Simulation summary

Task: estimate the r2SCAN result for MoTc6Ge (P-6m2).
Answer: shear modulus μ 71 GPa and Young's modulus (Y) 198 GPa